Calculated properties

When Mo at the coincidence interface of W(001) with TiN(001) (one solute atom per 0.80 nm², matched at 8:9 surface cells, rotated by 45°, TiN strained by -0.2% and -0.2%) is calculated with RPBE (remark: the same calculation in r2SCAN missed its lab check; an idealized interface, with no sites tried inside the TiN), the Rice-Wang change in the work of separation per solute atom (negative if embrittling) (solute on the TiN fracture surface) is 4.45 eV.

When a free-standing (001) film of 6 cation layers cut from antipolar orthorhombic (Pbca) Hf0.5Zr0.5O2 (indexed on a 10.0 × 5.2 × 5.1 Å cell, Hf and Zr in alternate planes, bare, doped with 1 Si for Hf per 53 Å² cell, dopants in the second cation layer) is calculated with LDA on r2SCAN+rVV10 geometries (remark: not checked against measurements), the solution energy (taking up α-cristobalite and giving off monoclinic HfO2) is 0.704 eV per Si and the change on doping in the vacuum-level step (face near the dopants minus far face) is 0.91 eV.

We ran r2SCAN on HSE06 geometries on the complex formed by the B vacancy and C on the B site (VB–CB) in h-BN (at the measured lattice, charge -1, spin 1/2, about Cs symmetry, nucleus: B with 3 N at 1.40 to 1.49 Å, 3.75 Å from the atom with the most spin) and found that its quadrupole coupling eQVzz/h of ¹¹B is 3.47 MHz and its net spin on the atom (in its Voronoi cell) is 0.010 electrons.

We ran r2SCAN molecular dynamics on the recoil ejection of HfF from the surface of initially clean a-HfO2 carrying 0.8 HF per square nanometre (HfF launched outward along the surface normal with 27.29 eV, all its atoms at one velocity, 5 Hf-O surface bonds, Hf 2.00 Å below the highest atom, 1.19 nm² cell at 0 K, single run, the outgoing fragment being the kicked atoms with any ligands still hanging on, minus any that broke away) (remark: a learned potential made the glass) and found that its kinetic energy of the departing fragment along the normal (at 220.3 fs) is 4.32 eV, its kinetic energy of the departing fragment along the normal (at 245.8 fs) is 3.16 eV and its kinetic energy of the departing fragment along the normal (at 272.8 fs) is 3.34 eV.

We ran binary-encounter-Bethe (BEB) theory on G0W0 levels//ωB97X-D3(BJ) on gaseous GeF4(SMe2) (name: (dimethyl sulfide)tetrafluorogermanium) (remark: not checked against measurements) and found that its electron-impact ionization rate coefficient (Maxwellian electrons, kT = 2 eV) is 1.3e-16 m³/s, its electron-impact ionization rate coefficient (Maxwellian electrons, kT = 3 eV) is 1.5e-15 m³/s, its electron-impact ionization rate coefficient (Maxwellian electrons, kT = 5 eV) is 1.3e-14 m³/s and its electron-impact ionization rate coefficient (Maxwellian electrons, kT = 10 eV) is 8.6e-14 m³/s.

We ran LDA + Kubo-Greenwood on PBEsol geometries on randomly placed Zr atoms on Al sites in RuAl (Pm-3m) (2.8 per 100 lattice sites, or 6% of the Al sites, atoms at rest, averaged over directions) and found that its residual resistivity is 12.7 μΩ cm and its residual resistivity per defect concentration is 4.5 μΩ cm per % of sites.

We ran RPBE//r2SCAN+rVV10 on the etch step (*Si)(*SiH)2Si(OH) + H2O2(g) → (*Si)(*SiH)Si(OH)2 + *SiH(OH) (H2O2 breaking the Si-Si chain bond) on Si(110) surface with each topmost Si atom bonded to one H atom (simulation box with 1.25 nm² in-plane area) (remark: not checked against measurements) and found that its reaction energy (from the separated reactants to the product) is -2.97 eV.

When a Si atom (bonded to 3 O at 1.65 to 1.68 Å and 1 Si at 2.38 Å; 1.3 Å from the defect's centre; 1.5 Å into the amorphous SiO2 from the interface) at an O vacancy (charge -1; spin moment 1 μB; 0.4 Å into the amorphous SiO2 from the interface) in a stack of SiO2-on-Si3N4 structure is calculated with PBEsol ΔSCF on HSE06 geometries (remark: atoms' shifts narrowly missed their lab check; one small model of the interface; the mean of any spin-split line; the carrier is trapped on other atoms nearby; the frozen core made Si's shifts 12% too large in test molecules; includes this model's interface dipole), the core-level Si 2p binding-energy shift (relative to the mean line inside the amorphous Si3N4 without the defect) is 0.32 eV.

We ran r2SCAN on an O atom (bonded to 3 In and 1 Ga; 3.03 Å from the defect) at interstitial H (charge +1; as a hydroxyl; nearest metals Ga at 2.5 Å, In at 2.6 Å, In at 2.8 Å, In at 2.8 Å and In at 3.1 Å) in a-InGaZnO (In:Ga:Zn = 2:3:1) (remark: not checked against measurements; a learned potential made the glass; without the cell's charged background, about 0.2 eV higher per unit of positive charge; with the core hole its sign may differ) and found that its initial-state O 1s binding-energy shift (relative to its element's mean in the defect-free film) is 0.45 eV and its initial-state O 1s binding-energy shift (relative to the same atom without the defect) is 0.04 eV.

When hexagonal wurtzite AlN with a cation-site Ca fraction of 2.08% and an anion-site O fraction of 2.08% (0 GPa, one Al47CaN47O quasirandom supercell, lowest of the unconstrained ferroelectric switching paths found, 48 formula units) is calculated with HSE06 on r2SCAN+rVV10 geometries, the computed band gap (at the transition state) is 4.96 eV.

When InGaZnO4 in the R3m structure with 11.1% Ta occupancy of the Ga positions (dopant density 1.4×10²¹ cm⁻³) (periodically doped crystal, Ga and Zn segregated by layer, neutral dopants in a C_s configuration, cell held at the pristine r2SCAN size and shape, no spin-orbit interaction) is calculated with r2SCAN (remark: not checked against measurements), the computed band gap of the undoped host is 1.749 eV.

When the reaction N2O* → NO* + N* on Mo(110) precovered with 8.9 Cl per nm² (1.12 nm² cell) is calculated with RPBE//rev-vdW-DF2 (remark: not checked against measurements; the layer rearranges into a higher form than its reference, and a lower one may exist; an adsorbed state may be short-lived), the reaction energy (each species adsorbed separately) is -1.19 eV.

When Mg on Al's site next to a vacancy of O in θ-Al2O3 (C2/m) (charge 0, spin 1/2, on the O site with 3 Al at a mean 1.83 Å and the Al site with 6 O at a mean 1.93 Å, about C1 symmetry, nucleus: Al with 3 O at 1.74 to 1.78 Å, with the most spin) is calculated with PBEsol on HSE06 geometries (remark: this charge is never the stable one; the isotropic part lacks core polarization), the isotropic ²⁷Al hyperfine coupling a is 523 MHz and the axial ²⁷Al hyperfine coupling b (A∥ = a + 2b) is 29.0 MHz.

We ran r2SCAN on H interstitial near the SiO2–Si(001) interface (distance to interface 1 = 0.4 Å, in a-SiO2, CN(O) = 1 at q = +1, CN(Si) = 1 at q = -1) (remark: one site in one model; shallow levels aren't counted; its rebonding leaves an atom further out short of a bond) and found that its stable charge with the Fermi level at the VBM of Si is 1 e and its stable charge with the Fermi level at the CBM of Si is -1 e.

When the reaction W-O + H2S → W-SH + H-O of one molecule with one W-O bond in WO3 with an amorphous structure (at one 1.7 Å bond picked for a low product, with the attacked W bonded to 4 O, and the leaving O to 1 W) is calculated with rev-vdW-DF2 on r2SCAN+rVV10 geometries (remark: barely checked against measurements; a learned potential made the glass; other bonds change too; its cells are open ones, with large voids; probably about 0.2 eV too low, to judge by coupled cluster on molecules; the search is unsure in glasses with a metal; the attacked bond doesn't fully break), the activation barrier (from the molecule's lowest state beside the bond) is 0.70 eV.

We ran r2SCAN on Rh migration by the vacancy mechanism in TiN (Fm-3m) (on Ti's site, paired with a vacancy of Ti) (remark: not checked against measurements) and found that its solute-vacancy binding energy (positive if they attract) is 0.18 eV.